Calculated properties

AuNiSn (space group P4/nmm), on the lattice of CuNiSn
functional: SCAN
DOS within ~0.2 eV of EF: 0.536 states/eV per atom